Computed values

Calculations on a free-standing 2D crystal of SrHfTe6 in Amm2, No. 38 (1 ML) with SevenNet-0 (machine-learned potential) (remark: doubtful: it includes the strain energy of another functional's geometry) yield a formation energy per atom of -0.69 eV atom⁻¹.
Calculations on WMoGeSi3 in Amm2, No. 38 with PBEsol yield a formation energy per atom of -0.41 eV atom⁻¹.